LaCl3(10-10), reaction LaI2* + Cl* → La vacancy + LaClI2(g) at a top La atom (originally bonded to 8 Cl), 1.96 nm² cell by RPBE//r2SCAN+rVV10 (remark: not checked against measurements) -> ΔE$_{des}$ of the etch product 2.22 eV
fluorinated monoclinic ZrO2(-111), with 18.0 F per nm², reaction Zr(hfac)2* + 2 F* → Zr vacancy + ZrF2(hfac)2(g) at a top Zr atom (originally bonded to 6 F; already out on the surface, 6.4 Å from its lattice site), in a rebuilt form of the surface, 1.33 nm² cell by rev-vdW-DF2//r2SCAN+rVV10 (remark: not checked against measurements; crowded by its periodic images; the last uptake includes an O atom's return to its site; the surface has many rebuilt forms, and lower ones may exist; the surface is metastable, as it has a lower form) -> ΔE$_{des}$ of the etch product 2.60 eV